{"formula": "Ba2WMoO8", "sg": "I-4, No. 82", "xc": "DFT-r2SCAN", "remark": "doubtful", "average electron effective mass [m0]": 2.27}
{"formula": "CdCoS2", "sg": "P-4m2, No. 115", "xc": "SOGGA", "remark": "not the ground state", "computed band gap [eV]": 0.00}
{"formula": "ZnSnBi2", "sg": "I-42d", "case": "-1.5% uniaxial strain along [001]", "xc": "DFT-PBEsol", "cell volume per atom [Å³ per atom]": 34.0}
{"formula": "ReSTe", "sg": "F-43m, No. 216", "xc": "HISS", "computed minimum direct energy gap [eV]": 1.299}
{"formula": "Ge3C", "sg": "R3m", "xc": "optB86b-vdW", "computed band gap [eV]": 0.00}
{"formula": "Sr3AlIn2", "sg": "P4/mmm", "xc": "DFT-PBEsol", "E_f [eV per atom]": -0.33}
{"formula": "BaGeS2", "sg": "Pm", "xc": "DFT-PBEsol", "B0 [GPa]": 44}
{"formula": "CdZrSeO6", "sg": "P312", "xc": "evGW0@r2SCAN", "computed minimum direct energy gap [eV]": 3.831}
{"formula": "AcSBr", "sg": "P4/nmm, No. 129", "xc": "DFT-HSE06", "Debye temperature from elastic constants [K]": 179.0}
{"formula": "CaNi4GeP2", "sg": "P4/mmm, No. 123", "xc": "PET-OMat-S (machine-learned potential)", "lowest ω_opt(Γ) (< 0 if imaginary) [cm-1]": 114.0}
{"formula": "LiCuInAlSe4", "sg": "I-4, No. 82", "xc": "PBEsol+D3", "harmonic mean of the directional hole effective masses [m0]": 0.492, "E_mix (ref. Cu2InAlSe4 and Li2InAlSe4, both I-4) [meV atom⁻¹]": 5.261}
{"formula": "TiTaRu2", "sg": "Cmcm, No. 63", "xc": "r2SCAN+SOC", "remark": "doubtful: the average over energy may be far from the value at the Fermi level itself, and can even change the other way", "near-Fermi-level density of states (DOS, window half-width ≈ 0.2 eV) [states/eV per atom]": 0.911}
{"formula": "Rb2SrPb2Se4", "sg": "C2/m, No. 12", "xc": "DFT-r2SCAN", "static dielectric constant ε0": 11.9}
{"formula": "InSiTe3", "sg": "P-31m, No. 162", "case": "-2.4% uniaxial strain parallel to [1-100]", "xc": "MACE-MPA-0+D3(BJ) (machine-learned potential)", "lowest ω_opt(Γ) (< 0 if imaginary) [cm-1]": 33.00}
{"formula": "Au2ZnGeSe4", "sg": "I-42m, No. 121", "xc": "DFT-r2SCAN", "calculated density [g/cm³]": 7.156, "nearest-neighbor distance averaged over all atoms [Å]": 2.471, "lattice parameter a [Å]": 5.684, "lattice constant c [Å]": 12.18, "⟨d⟩ from the Au site to its 4 NNs [Å]": 2.590}
{"formula": "Mg3Pt2Au", "sg": "P4/mmm, No. 123", "xc": "PET-OMAD-S (machine-learned potential)", "lowest ω_opt(Γ) (< 0 if imaginary) [cm-1]": 60.79}